{"formula": "Si(OEt)4 adsorbed on GaN(0001), with NH2 on three in four of the top Ga atoms and NH3 on the rest", "case": "coverage 0.95 per nm², intact", "xc": "r²SCAN+rVV10", "remark": "the slab has an unscreened polarization field", "minimum nonbonded O(ads)···H(surf) distance [Å]": 2.51}